DFT results

Calculations on AgNiF₆ [P2₁/c] with r²SCAN+U yield an isochoric specific heat at 298 K of 0.598 J/(g K).
With r²SCAN, we obtain for SrCa₅S₆ [C2/m] an isochoric specific heat at 298 K of 0.577 J/(g K).
Calculations on ordered Mg₀.₅Hg₀.₅O [C2/c] with r²SCAN yield an isochoric specific heat at 298 K of 0.315 J/(g K).
With r²SCAN+rVV10, we obtain for AuSe₂O₅ [C2/c] an isochoric specific heat at 298 K of 0.357 J/(g K).
With r²SCAN, we obtain for RbIO2F2 [Pca21] an isochoric specific heat at 298 K of 0.447 J/(g K).
With r²SCAN+rVV10, we obtain for GaPSe₄ [I-4] an isochoric specific heat at 298 K of 0.329 J/(g K).
With r²SCAN, we obtain for BaTb₂O₄ [Pnma] an isochoric specific heat at 298 K of 0.288 J/(g K).
Calculations on Ca₅Sb₃F [I4/mcm] with r²SCAN+rVV10 yield an isochoric specific heat at 298 K of 0.364 J/(g K).
Calculations on Cu₂(PO₄)F [C2/c] with r²SCAN yield an isochoric specific heat at 298 K of 0.591 J/(g K).
With r²SCAN, we obtain for Na5PaS5 [C2/m] an isochoric specific heat at 298 K of 0.506 J/(g K).
Calculations on YScW₂N₆ [C2/c] with r²SCAN yield an isochoric specific heat at 298 K of 0.310 J/(g K).
With r²SCAN, we obtain for Mg₂InSbO₆ [R3] an isochoric specific heat at 298 K of 0.486 J/(g K).
With r²SCAN+U, we obtain for K₂Li₃FeO₄ [P2₁/c] an isochoric specific heat at 298 K of 0.898 J/(g K).
With r²SCAN, we obtain for Cu₂GaBS₄ [I-4] an isochoric specific heat at 298 K of 0.499 J/(g K).
Calculations on Mn₄P₆ON₁₂ [I-43m] with r²SCAN yield an isochoric specific heat at 298 K of 0.580 J/(g K).
Calculations on perovskite LaRhO₃ with r²SCAN yield an isochoric specific heat at 298 K of 0.346 J/(g K).
Calculations on ZnCoSnO₄ [Imma] with r²SCAN+U yield an isochoric specific heat at 298 K of 0.443 J/(g K).
With r²SCAN, we obtain for NaHF₂ [R-3m] an isochoric specific heat at 298 K of 1.09 J/(g K).
Calculations on Na₃CoO₃ [P-1] with r²SCAN+U yield an isochoric specific heat at 298 K of 0.830 J/(g K).
With r²SCAN, we obtain for ordered In₀.₂₅Al₀.₇₅BO₃ [R32] an isochoric specific heat at 298 K of 0.670 J/(g K).
Calculations on high-temperature clinoenstatite (MgSiO3) [C2/c] with r²SCAN yield an isochoric specific heat at 298 K of 0.801 J/(g K).
With r²SCAN+U, we obtain for rhodochrosite (MnCO₃) [R-3c] an isochoric specific heat at 298 K of 0.685 J/(g K).
Calculations on ordered In₀.₂₅Al₀.₇₅As [P-43m] with r²SCAN yield an isochoric specific heat at 298 K of 0.362 J/(g K).
With r²SCAN+U, we obtain for BaMnF₅ [P2₁2₁2₁] an isochoric specific heat at 298 K of 0.522 J/(g K).